{"compound": "LaAu3In4", "space_group": "P4/mmm", "method": "r²SCAN", "phonon energy ħω below which 50% of the resistivity ρ(77 K) arises [meV]": 6.8}
{"compound": "ScAu2In", "space_group": "Fm-3m", "method": "r²SCAN", "phonon energy ħω below which 50% of the resistivity ρ(77 K) arises [meV]": 5.0}
{"compound": "ordered Hf0.5Ti0.5N", "space_group": "I4_1/amd", "method": "PBEsol + SOC", "phonon energy ħω below which 50% of the resistivity ρ(77 K) arises [meV]": 18}
{"compound": "NdRuSi2", "space_group": "P2_1/m", "method": "r²SCAN", "phonon energy ħω below which 50% of the resistivity ρ(77 K) arises [meV]": 13}
{"compound": "Hf4AlC2S", "space_group": "P-6m2", "method": "PBEsol + SOC", "phonon energy ħω below which 50% of the resistivity ρ(77 K) arises [meV]": 18}
{"compound": "LaMgPd", "space_group": "P-62m", "method": "r²SCAN", "phonon energy ħω below which 50% of the resistivity ρ(77 K) arises [meV]": 9.2}
{"compound": "RhB", "space_group": "P63/mmc", "method": "r²SCAN", "phonon energy ħω below which 50% of the resistivity ρ(77 K) arises [meV]": 17}
{"compound": "PrPtSb", "space_group": "P6_3mc", "method": "r²SCAN", "phonon energy ħω below which 50% of the resistivity ρ(77 K) arises [meV]": 8.3}
{"compound": "YTaB4", "space_group": "P6/mmm", "method": "PBEsol + SOC", "phonon energy ħω below which 50% of the resistivity ρ(77 K) arises [meV]": 21}
{"compound": "SrYSn6", "space_group": "P4/mmm", "method": "PBEsol + SOC", "phonon energy ħω below which 50% of the resistivity ρ(77 K) arises [meV]": 7.9}
{"compound": "half-Heusler ZrRuSb", "method": "PBEsol + SOC", "phonon energy ħω below which 50% of the resistivity ρ(77 K) arises [meV]": 14}
{"compound": "Y3MgN", "space_group": "Pm-3m", "method": "r²SCAN", "phonon energy ħω below which 50% of the resistivity ρ(77 K) arises [meV]": 6.6}
{"compound": "ZrAs2", "space_group": "Pnma", "method": "r²SCAN", "phonon energy ħω below which 50% of the resistivity ρ(77 K) arises [meV]": 18}
{"compound": "BaPt2Al5", "space_group": "Immm", "method": "r²SCAN", "phonon energy ħω below which 50% of the resistivity ρ(77 K) arises [meV]": 6.5}
{"compound": "L12 ScPd3", "space_group": "Pm-3m", "method": "r²SCAN", "phonon energy ħω below which 50% of the resistivity ρ(77 K) arises [meV]": 13}
{"compound": "Nb2AlC MAX phase", "method": "r²SCAN", "phonon energy ħω below which 50% of the resistivity ρ(77 K) arises [meV]": 21}
{"compound": "Ta5Mo4Mn", "space_group": "P4/mmm", "method": "PBEsol + SOC", "phonon energy ħω below which 50% of the resistivity ρ(77 K) arises [meV]": 18}
{"compound": "Pt5InAs", "space_group": "P4/mmm", "method": "PBEsol + SOC", "phonon energy ħω below which 50% of the resistivity ρ(77 K) arises [meV]": 9.6}
{"compound": "CrB-type SrSi", "method": "r²SCAN", "phonon energy ħω below which 50% of the resistivity ρ(77 K) arises [meV]": 16}
{"compound": "InZr3N2", "space_group": "P6_3/mmc", "method": "r²SCAN", "phonon energy ħω below which 50% of the resistivity ρ(77 K) arises [meV]": 18}
{"compound": "CaCd2", "space_group": "P63/mmc", "method": "r²SCAN", "phonon energy ħω below which 50% of the resistivity ρ(77 K) arises [meV]": 9.8}
{"compound": "Pt5PbSi", "space_group": "P4/mmm", "method": "PBEsol + SOC", "phonon energy ħω below which 50% of the resistivity ρ(77 K) arises [meV]": 8.7}
{"compound": "Sc4As3S", "space_group": "Cmmm", "method": "r²SCAN", "phonon energy ħω below which 50% of the resistivity ρ(77 K) arises [meV]": 22}
{"compound": "famatinite-type Cu3SbSe4", "method": "r²SCAN", "phonon energy ħω below which 50% of the resistivity ρ(77 K) arises [meV]": 8.5}